DFT results

monoclinic Tl$_{2}$ZnI$_{2}$Cl$_{2}$ (P2$_{1}$) was studied in PET-OMAD-S (machine-learned potential), where its volume equals 33 Å³/atom.